DFT results

1. Co (P63/mmc), in tension along [0001], other stresses relaxed: RPBE (remark: not checked against measurements; in PBEsol an instability sets in before the peak) engineering tensile strain at the peak stress 25 %